- wurtzite gallium phosphide, -1.5% biaxial strain in the (11-20) plane: GFN1-xTB (tight binding) strain energy E<sub>s</sub> 4.594 meV/atom, mean biaxial stress (tension positive) -2.211 GPa
- Ga<sub>3</sub>AlPAs<sub>3</sub> in P3m1, +1% biaxial strain in the (0001) plane: DFT-PBEsol strain energy E<sub>s</sub> 2.309 meV/atom, mean biaxial stress (tension positive) 1.651 GPa
- MgHg<sub>4</sub>Se<sub>4</sub>Te in I-4m2, +3.6% biaxial strain in the (001) plane, other dimensions held: DFT-r2SCAN strain energy E<sub>s</sub> 22.80 meV/atom, mean biaxial stress (tension positive) 3.123 GPa
- Hg<sub>4</sub>Zn<sub>3</sub>Se<sub>2</sub>Te<sub>5</sub> in R3m, +1.6% biaxial strain in the (11-20) plane: PET-OMAD-S (machine-learned potential) strain energy E<sub>s</sub> 3.668 meV/atom, mean biaxial stress (tension positive) 1.206 GPa
- AlB2-type chromium diboride, +1.5% biaxial strain in the (11-20) plane: MACE-MPA-0 (machine-learned potential) strain energy E<sub>s</sub> 5.601 meV/atom, mean biaxial stress (tension positive) 7.644 GPa
- Pb<sub>2</sub>MgSSe<sub>2</sub> in Imm2, +1.5% uniaxial strain along [100], other dimensions held: PET-OMat-S (machine-learned potential) strain energy E<sub>s</sub> 1.527 meV/atom, σ (uniaxial, tension positive) 1.240 GPa
- GeSiO4 in Cmmm, -3% biaxial strain in the (001) plane: DFT-r2SCAN strain energy E<sub>s</sub> 27.05 meV/atom, mean biaxial stress (tension positive) -17.34 GPa
- delafossite YCuO<sub>2</sub> in R-3m, +1% biaxial strain in the (11-20) plane: DFT-PBEsol strain energy E<sub>s</sub> 2.441 meV/atom, mean biaxial stress (tension positive) 2.580 GPa
- Sr<sub>2</sub>Bi<sub>2</sub>O<sub>7</sub> in Imma, -2.4% uniaxial strain along [001], other dimensions held: DFT-PBEsol strain energy E<sub>s</sub> 5.311 meV/atom, σ (uniaxial, tension positive) -4.797 GPa
- CaYIr<sub>4</sub> in F-43m, +2% biaxial strain in the (001) plane: PET-OMat-S (machine-learned potential) strain energy E<sub>s</sub> 10.48 meV/atom, mean biaxial stress (tension positive) 4.476 GPa
- K<sub>2</sub>TlTaSe<sub>4</sub> in I-42m, -3.6% biaxial strain in the (001) plane: DFT-PBEsol strain energy E<sub>s</sub> 11.36 meV/atom, mean biaxial stress (tension positive) -1.767 GPa
- anatase-type TaNO, -0.75% biaxial strain in the (001) plane: BEEF-vdW strain energy E<sub>s</sub> 1.821 meV/atom, mean biaxial stress (tension positive) -2.795 GPa
- silicon carbide (SiC) in P4<sub>2</sub>/mnm, +1.6% biaxial strain in the (001) plane, other dimensions held: SCAN strain energy E<sub>s</sub> 8.330 meV/atom, mean biaxial stress (tension positive) 7.895 GPa
- In2AlN3 in P3m1, -1.5% uniaxial strain along [0001], other dimensions held: N12 strain energy E<sub>s</sub> 3.244 meV/atom, σ (uniaxial, tension positive) -4.914 GPa
- LiBiOSe in P4/nmm, -2.25% biaxial strain in the (001) plane, other dimensions held: DFT-r2SCAN strain energy E<sub>s</sub> 11.40 meV/atom, mean biaxial stress (tension positive) -4.813 GPa
- Ba2Ag2S2Se in C2/m, +3% biaxial strain in the (001) plane, other dimensions held: DFT-PBEsol strain energy E<sub>s</sub> 16.06 meV/atom, mean biaxial stress (tension positive) 2.871 GPa